First-principles data

According to PBEsol on HSE06 geometries, a Rh substitutional on Hf (RhHf) in monoclinic hafnium(IV) oxide (charge +2, spin 3/2, about C1 symmetry, nucleus: Hf with 7 O at 2.02 to 2.27 Å, 3.88 Å from the atom with the most spin) (remark: a lower, rearranged state exists) has a net spin on the atom (in its Voronoi cell) of -0.004 electrons. At the PBEsol on HSE06 geometries level, a Ge–B defect pair (GeSi–BC) in 4H-carborundum (4H polytype, charge 0, spin 1/2, on the hexagonal site of Si and the quasi-cubic site of C, about C1 symmetry, nucleus: Si with 3 C at 1.87 to 1.90 Å and 1 B at 1.98 Å, 1.98 Å from the atom with the most spin) shows a net spin on the atom (in its Voronoi cell) of 0.069 electrons. According to PBEsol on HSE06 geometries, a Cr–Zn defect pair (Cr_{i}–Zn_{Si}) in elemental silicon (Si) (charge 0, spin 2, about Cs symmetry, nucleus: Si with 4 Si at 2.33 to 2.42 Å and 1 Cr at 2.54 Å, 2.54 Å from the atom with the most spin, mean of 2 alike) has a net spin on the atom (in its Voronoi cell) of 0.099 electrons. At the PBEsol on HSE06 geometries level, an O–Ti defect pair (O_{i}–Ti_{Zr}) in monoclinic zirconium(IV) oxide (charge -1, spin 1/2, about C1 symmetry, nucleus: Zr with 7 O at 2.06 to 2.28 Å, 3.2 Å from the atom with the most spin) (remark: this charge is never the stable one) shows a net spin on the atom (in its Voronoi cell) of -0.004 electrons. According to HSE06 hybrid DFT, a W–Ga defect pair (WHf–GaHf) in ordered Hf0.5Zr0.5O2 (Pc, no. 7) (polar orthorhombic phase, Hf and Zr in alternate (001) planes, charge 0, spin 1/2, about C1 symmetry, nucleus: Zr with 7 O at 2.02 to 2.32 Å, 3.46 Å from the atom with the most spin) has a net spin on the atom (in its Voronoi cell) of 0.003 electrons, a net s spin on the atom (in its PAW sphere) of 0.002 electrons and a net d spin on the atom (in its PAW sphere) of 0.002 electrons. At the DD-PBE0 on HSE06 geometries level, a Cu–Ge defect pair (Cu_{i}–Ge_{Si}) in quartz (silicon(IV) oxide) (P3_221, no. 154) (charge +2, spin 1/2, about C1 symmetry, nucleus: Si with 4 O at 1.57 to 1.69 Å, 2.75 Å from the atom with the most spin) shows a net spin on the atom (in its Voronoi cell) of 0.000 electrons.